DFT results

Calculations on free-standing monolayer WS2 (2H) under 2% biaxial compression with r2SCAN+rVV10 yield a computed band gap of 2.11 eV.

With r2SCAN+rVV10, we obtain for free-standing monolayer SnO a computed band gap of 3.42 eV.

With HSE06, we obtain for the (321) twin boundary in rutile SnO2 (remark: from thin grains and few k-points, so it can be tenths of an eV off) a computed band gap of 2.49 eV, an EHO − E_VBM(bulk) of 0.17 eV and a lowest empty level relative to the bottom of the bulk conduction band of -0.27 eV.

With HSE06 on r2SCAN geometries, we obtain for ordered B-for-Ge substitution (1 per 16 Ge sites) in germanium in Fd-3m (charge-neutral Ge15B cell with F-43m symmetry, under [111] uniaxial tensile stress, remaining stresses zero) (remark: on a coarse k-mesh that may miss the band edges) an energy gap Eg at the strain where the r2SCAN stress is largest (top of the filled states to bottom of the empty states, vanishing if the solute adds free electrons or holes) of 0.00 eV.

With r²SCAN, we obtain for gallium oxide in C2/m (β-Ga2O3 structure, b < c < a, β = 104°, uniaxial tensile stress along [001]) (remark: on a coarse k-mesh that may miss the band edges) an Eg at the highest stress reached with r2SCAN of 2.78 eV.

Calculations on zirconia in P42/nmc (tetragonal structure, in tension along [001], other stresses relaxed) with r²SCAN (remark: on a k-mesh that may miss the band edges; past the first instability in r2SCAN) yield a computed energy gap Eg at tensile strain ε = 5% of 4.75 eV, a computed energy gap Eg at tensile strain ε = 7.5% of 4.83 eV, a computed energy gap Eg at tensile strain ε = 10% of 4.91 eV, a computed energy gap Eg at tensile strain ε = 12.5% of 4.94 eV, a computed energy gap Eg at tensile strain ε = 15% of 4.94 eV and a computed energy gap Eg at tensile strain ε = 17.5% of 4.88 eV.

With r²SCAN, we obtain for InP in F-43m (in tension along [210], other stresses relaxed) (remark: on a k-mesh that may miss the band edges) a computed energy gap Eg at tensile strain ε = 12.5% of 0.46 eV, a computed energy gap Eg at tensile strain ε = 15% of 0.41 eV, a computed energy gap Eg at tensile strain ε = 17.5% of 0.35 eV, a computed energy gap Eg at tensile strain ε = 20% of 0.17 eV, a computed energy gap Eg at tensile strain ε = 22.5% of 0.00 eV and a computed energy gap Eg at tensile strain ε = 25% of 0.00 eV.

Calculations on ordered S-for-As substitution (1 per 8 As sites) in gallium arsenide in F-43m (charge-neutral Ga8As7S cell with F-43m symmetry, under [111] uniaxial tensile stress, remaining stresses zero) with r²SCAN (remark: on a k-mesh that may miss the band edges) yield a computed E_LUMO − E_HOMO at tensile strain ε = 11.2% (0 in case of carrier doping by the impurity) of 0.00 eV, a computed E_LUMO − E_HOMO at tensile strain ε = 11.9% (0 in case of carrier doping by the impurity) of 0.00 eV, a computed E_LUMO − E_HOMO at tensile strain ε = 12.5% (0 in case of carrier doping by the impurity) of 0.00 eV and a computed E_LUMO − E_HOMO at tensile strain ε = 15% (0 in case of carrier doping by the impurity) of 0.00 eV.

Calculations on ordered Sc-for-Al substitution (1 per 2 Al sites) in aluminum nitride in P63mc (wurtzite phase, neutral P3m1 AlScN2 cell with complete (0001) layers of Sc, sheared on the (10-10) plane in the [-12-10] direction, remaining stresses relaxed to zero) with r²SCAN (remark: on a coarse k-mesh that may miss the band edges) yield an energy gap Eg at the strain where the r2SCAN stress is largest (top of the filled states to bottom of the empty states, vanishing if the solute adds free electrons or holes) of 3.50 eV.

With HSE06, we obtain for the Σ9 (114)[1-10] symmetric tilt grain boundary in diamond-cubic C (remark: from thin grains and few k-points, so it can be tenths of an eV off; a lower structure may exist; the cell has a built-in field) a computed band gap of 5.46 eV, an EHO − E_VBM(bulk) of -0.46 eV and a lowest empty level relative to the bottom of the bulk conduction band of -0.36 eV.

With HSE06 on r2SCAN geometries, we obtain for alumina in R-3c (α-Al2O3 structure type, shear plane (11-20), shear direction [1-100], other σij = 0) (remark: past the first instability in r2SCAN; on a coarse k-mesh that may miss the band edges) an Eg at the highest stress reached with r2SCAN of 7.13 eV.

With HSE06, we obtain for the rock-salt MgO Σ17 (410)[001] symmetric tilt grain boundary (remark: from thin grains and few k-points, so it can be tenths of an eV off) a computed band gap of 5.12 eV, an EHO − E_VBM(bulk) of -0.01 eV and a lowest empty level relative to the bottom of the bulk conduction band of -1.43 eV.

With HSE06, we obtain for the (-311) twin boundary in monoclinic HfO2 (remark: from thin grains and few k-points, so it can be tenths of an eV off; the two grains' band edges are offset, which narrows the gap) a computed band gap of 5.28 eV, an EHO − E_VBM(bulk) of 0.15 eV and a lowest empty level relative to the bottom of the bulk conduction band of -0.19 eV.

With HSE06 on r2SCAN geometries, we obtain for GaN in P63mc (wurtzite structure, in shear on (11-22) along [11-2-3], other stresses relaxed) (remark: on a coarse k-mesh that may miss the band edges) an Eg at the highest stress reached with r2SCAN of 2.66 eV.

With PBEsol, we obtain for the Σ41 (540)[001] symmetric tilt grain boundary in diamond-cubic Si (remark: from thin grains and few k-points, so it can be tenths of an eV off; may depend on the cell's size) a computed band gap of 0.34 eV.

With r²SCAN, we obtain for silicon carbide in P63mc (4H structure, (11-20) plane under equal biaxial tensile strain, unconstrained out of plane) (remark: on a k-mesh that may miss the band edges) a computed band-gap energy under 0% equibiaxial strain of 2.61 eV, a computed band-gap energy under 0.8% equibiaxial strain of 2.51 eV, a computed band-gap energy under 2% equibiaxial strain of 2.36 eV, a computed band-gap energy under 4% equibiaxial strain of 2.15 eV, a computed band-gap energy under 6% equibiaxial strain of 1.98 eV and a computed band-gap energy under 8% equibiaxial strain of 1.85 eV.